Sc2Hf2O5Se2 (I4/mmm, tetragonal), at 4 GPa / r2SCAN / lattice constant a 3.805 Å / lattice constant c 23.62 Å / density 6.651 g/cm³ / mean distance to the nearest neighbour 2.204 Å / mean distance from the Sc site to its 4 nearest neighbours 2.377 Å
La3YAl4O12 (Im-3m, cubic) / PBEsol / lattice constant a 7.504 Å / density 6.332 g/cm³ / mean distance to the nearest neighbour 2.030 Å
Ca2VOsO6 (P2_1/c, monoclinic) / PBE+U / lattice constant a 5.428 Å / lattice constant b 5.590 Å / lattice constant c 9.405 Å / β of the conventional cell 124.9 °
MgNi3V4O12 (C2/m, monoclinic) / PBE+U / lattice constant a 10.39 Å / lattice constant b 7.404 Å / lattice constant c 7.382 Å / β of the conventional cell 134.6 °